Compound; Symmetry; Case; Functional; Result
BaCeN2; P6_3/mmc, No. 194; (11-20) slab, film thickness 3.6 Å; HISS; electron affinity 0.95 eV
C15 ZrMo2; Fd-3m; Hf substituting for Zr, 1 in 8; DFT-LDA; density of states within about 0.4 eV of the Fermi level 0.644 states/eV per atom